[r2SCAN] Rh (Fm-3m), Al-Al pair (Al on Rh's site), 108-site supercell, 2.82 Å apart, on lattice sites 2.69 Å apart, sharing 4 host neighbours (remark: this method missed its lab check on indium's pairs in Cu and Ag): binding energy (positive if they attract) = -0.177 eV
[PBEsol + Kubo-Greenwood] TiC (Fm-3m, #225), random substitution of carbon by nitrogen, 5.8 per 100 lattice sites, or 12% of the C sites, atoms at rest, averaged over directions (remark: not checked against measurements; over 15% unsure, as the sampled cells differ; the extrapolation to zero broadening is over 20% unsure; unreliable and perhaps mostly an artifact, as the method gives even the perfect crystal a sizable resistivity): residual resistivity = 16.1 μΩ cm, residual resistivity per defect concentration = 2.8 μΩ cm per % of sites
[HSE06 ΔSCF on r2SCAN+rVV10 geometries] amorphous Si3N4 surface with 4.3 NH2 and 4.3 NH groups per nm², C atom (bonded to 3 H and N; one of 8 alike) of intact adsorbed Mo(NMe2)4, coverage 0.86 per nm² (remark: its lab check passed, but had no case like this; one small patch, and a learned potential made the glass; the surface is metastable, as it has a lower form; partly dissociated, with a bond stretched by over 18%; a bond of the surface opens): core-level C 1s binding energy (from the vacuum level of the adsorbate-free surface, calibrated to one measured line) = 290.02 eV
[r2SCAN-D4/SMD//B3LYP-D4 with no outer waters] aqueous equilibrium [Al(H2O)6]³⁺ + C2H4O7P2⁴⁻ ⇌ [Al(C2H5O7P2)(OH)(H2O)3]⁻ + 2 H2O, ligand, in any protonation state: 1-hydroxyethane-1,1-diphosphonate (remark: the same calculation in ωB97M-V/SMD missed its lab check; the method's mean absolute error on like measurements is 8.8 log units): log10 of the binding constant at 25 °C = 50.2
[LAK on r2SCAN geometries] amorphous multicomponent oxide with In, Ga and Zn cations in a mole ratio of 2:2:1, O atom (bonded to 1 In and 2 Ga; 3.80 Å from the defect) at interstitial H (charge -1; as a hydroxyl; nearest metals Ga at 2.3 Å, In at 2.7 Å, Ga at 2.9 Å, In at 2.9 Å and Ga at 2.9 Å) (remark: such values missed their lab check; a learned potential made the glass; metals trap two of the electrons, and in HSE06 such forms are almost never as stable as charge +1): quadrupole coupling C_Q of ¹⁷O = 4.83 MHz
[HSE06 ΔSCF on r2SCAN+rVV10 geometries] amorphous Al2O3 with 7.2 OH per nm², Si atom (bonded to N and 3 C) of intact adsorbed SiMe3(NMe2), coverage 0.90 per nm² (remark: its lab check passed, but had no case like this; one small patch, and a learned potential made the glass; the surface is metastable, as it has a lower form): core-level Si 2p3/2 binding energy (from the vacuum level of the adsorbate-free surface, calibrated to one measured line) = 106.37 eV
[r2SCAN] amorphous In-Ga-Zn oxide (In:Ga:Zn = 5:1:3), O atom (bonded to 2 In and 2 Zn; 3.24 Å from the defect) at an O vacancy holding one H (charge +1; as H on metal; the missing O was bonded to 3 In and 1 Ga; nearest metals Ga at 1.8 Å, In at 2.2 Å, In at 2.3 Å, In at 2.3 Å and In at 3.4 Å) (remark: such values missed their lab check; a learned potential made the glass): quadrupole coupling C_Q of ¹⁷O = -2.99 MHz, field-gradient asymmetry η = 0.26
[harmonic transition-state theory on r2SCAN+rVV10//rev-vdW-DF2] reaction Ru(cymene)(chd)* → Ru(cyclo[CH2CHCHCHCHCH])(cymene)* + H* on Ru(0001) precovered with 5.7 NH per nm², 1.59 nm² cell, chd: 1,3-cyclohexadiene, cymene: p-cymene (remark: the same calculation in rev-vdW-DF2 missed its lab check on clean surfaces' barriers; any barrier to entering the layer is left out; may be too fast, as any rise to the separated fragments isn't counted): log10 of the reaction probability per collision from the gas (300 °C, if the layer doesn't block it) = -0.3
[PBEsol] Zr6PtSb2 (P-62m, #189), r2SCAN structure: ballistic conductance per area (across the (0001) plane) = 0.718 ×10¹⁵ S/m², ballistic conductance per area (across the (10-10) plane) = 0.225 ×10¹⁵ S/m², ballistic conductance per area (across the (11-20) plane) = 0.227 ×10¹⁵ S/m², ballistic conductance per area (across the (10-11) plane) = 0.640 ×10¹⁵ S/m²
[B2GP-PLYP-D3(BJ)//ωB97X-D3(BJ)] electron-induced dipolar dissociation of gaseous V(SiH3)Cl3 into Cl⁻ and rearranged V(SiH3)Cl2⁺ (remark: not checked against measurements; spin-contaminated): thermochemical threshold energy at 0 K = 7.10 eV
[ωB97X-D3(BJ)] gaseous NbH2⁺, quintet, rearranged, cation of: niobium dihydride: harmonic wavenumber (mode 1 of 3 in ascending order) = 802 cm-1, harmonic wavenumber (mode 2 of 3 in ascending order) = 1186 cm-1, harmonic wavenumber (mode 3 of 3 in ascending order) = 3799 cm-1
[r2SCAN+rVV10//rev-vdW-DF2] Al(CH3) adsorbed on Al-terminated Al3Ta(110) (remark: the same calculation in rev-vdW-DF2 missed its lab check): formation energy (against Al(s), CH4(g) and H2(g)) = 0.68 eV
[rev-vdW-DF2//r2SCAN+rVV10] initially unpassivated cubic TaN(100) with oxygen adsorbed to an areal density of 2.6 atoms/nm², 0.77 nm² cell (remark: a rebuilt layer, which a real surface needn't reach; r2SCAN+rVV10's magnetism here may be an artefact; the starting surface has a lower form): work function = 5.06 eV, change in work function from the unmodified surface = 1.55 eV
[HSE06] Gd-substituted polar orthorhombic Hf0.5Zr0.5O2 with Gd on 6.25% of cation sites and 1.56% of the O sites vacant to compensate it, stress-free, one quasi-random Hf15Zr15Gd2O63 cell (remark: not checked against measurements): mean optical permittivity = 4.50
[harmonic transition-state theory on r2SCAN+rVV10//rev-vdW-DF2] ligand dissociation step *Hf(N(CH3)2)4 → *Hf(N(CH3)2)3 + *N(CH3)2 over the Hf–N-terminated HfN (100) facet (remark: the same calculation in rev-vdW-DF2 missed its lab check on barriers; the program warned about an electronic state): log10 of the forward rate constant in s⁻¹ (200 °C) = 7.3, log10 of the forward rate constant in s⁻¹ (300 °C) = 8.3, log10 of the forward rate constant in s⁻¹ (400 °C) = 9.0, log10 of the backward rate constant in s⁻¹ (300 °C, per site at unit coverages) = 2.8, log10 of the reaction probability per collision from the gas (300 °C) = 0.0
[optB88-vdW//r2SCAN+rVV10] pristine W(110), reaction Hf(MeCp)2Me(OMe) → C14H19HfO* + H* (by C-H scission; Hf(MeCp)2Me(OMe) = methoxo(methyl)bis(methylcyclopentadienyl)hafnium) at a full inhibitor layer of pyridine (bound by pyridine → C5H4N* + ½ H2; 4.7 per nm²), less one molecule per cell,, 1.48 nm² cell (remark: not checked against measurements; a product has no bond to the surface, and might desorb; the reference layer relaxed to a lower form): reaction energy (from the separated reactants to the adsorbed products) = 0.13 eV
[ωB97M-V//ωB97X-D3(BJ)] gaseous Cr(PF3)⁺, cation of: (trifluorophosphine)chromium: ground-state spin multiplicity = 6
[r2SCAN+rVV10] acetic acid adsorbed on bare α-MoO3(010), coverage 0.77 per nm², intact: shortest hydrogen bond (O-H···O, from the adsorbate's H to the acceptor) = 1.92 Å, largest change in C-O bond length on adsorption = -0.020 Å, largest change in O-H bond length on adsorption = 0.006 Å, largest change in C-C bond length on adsorption = -0.002 Å
[r2SCAN+rVV10 + harmonic transition-state theory on rescaled r2SCAN geometries and vibrations] Hf (P63/mmc), O migration by the interstitial mechanism, in the fastest direction, nearly isotropic, under 1 bar each of H2O and H2, as if the solution stayed dilute and no compound formed (remark: the same calculation in r2SCAN missed its lab check on diffusivities; beyond the dilute limit, so only a formal value): log10 of the permeability in atoms/(m s) (100 °C) = 41.2, log10 of the permeability in atoms/(m s) (400 °C) = 32.0, log10 of the permeability in atoms/(m s) (800 °C) = 27.9
[r2SCAN] amorphous multicomponent oxide with In, Ga and Zn cations in a mole ratio of 1:3:2, O atom (neighbours Ga at 1.83 Å (which has 3 O), Ga at 1.86 Å (4 O), Zn at 1.94 Å (4 O); 3.04 Å from the defect) at an O vacancy (charge +1; the missing O was bonded to 3 Ga; nearest metals Ga at 1.9 Å, Ga at 1.9 Å, Ga at 2.1 Å, Ga at 3.5 Å and Ga at 3.6 Å) (remark: not checked against measurements; a learned potential made the glass; this form is never the stable one in HSE06): isotropic ¹⁷O hyperfine coupling = -58.7 MHz, principal ¹⁷O hyperfine value (smallest in size) = -47.9 MHz, principal ¹⁷O hyperfine value (middle in size) = -48.7 MHz, principal ¹⁷O hyperfine value (largest in size) = -79.4 MHz
[HSE06] wurtzite GaN (P63mc, #186), Hg_Ga center, in its lowest form at each charge (remark: not checked against measurements): relaxation volume (charge 0) = 9.9 Å³, slope of the formation energy with tensile biaxial strain in the (001) plane (charge 0) = -155 meV/%, slope of the formation energy with tensile strain under uniaxial stress along [100] (charge 0, minimum over orientations) = -82 meV/%, slope of the formation energy with tensile strain under uniaxial stress along [100] (charge 0, maximum over orientations) = -38 meV/%
[r2SCAN] o-HfO2 (Pca21, #29), C_O center, in its lowest form at each charge (remark: not checked against measurements): transition level above valence band (-1/-2) = 2.38 eV, pressure coefficient of the transition level's height above the valence band (-1/-2) = 20 meV/GPa, pressure coefficient of the transition level's depth below the conduction band (-1/-2) = -9 meV/GPa
[PBEsol] Ce-doped Pbcn Hf0.5Zr0.5O2 (6.25 cat.% Ce), clamped to the polar phase's (001) plane at 0% biaxial strain, in its own lowest orientation, one quasi-random Hf15Zr15Ce2O64 cell (remark: not checked against measurements): shortest edge of the pseudocubic cell = 5.061 Å, middle edge of the pseudocubic cell = 5.260 Å, longest edge of the pseudocubic cell = 5.610 Å
[rev-vdW-DF2] NH adlayer on the Mo/N-terminated β-Mo2N(001) surface, 1.08 nm² cell: work function (0.9 per nm²) = 3.98 eV, mean Bader charge per adsorbate (0.9 per nm²) = -0.95 e, work function (3.7 per nm²) = 3.52 eV, mean Bader charge per adsorbate (3.7 per nm²) = -0.95 e, work function (5.6 per nm²) = 3.36 eV, mean Bader charge per adsorbate (5.6 per nm²) = -0.98 e